Simulation summary

MACE-MPA-0 (machine-learned potential) run on GaAlP2 [P-4m2] (remark: without LO-TO splitting) finished: highest-frequency Γ mode without LO–TO splitting = 438 1/cm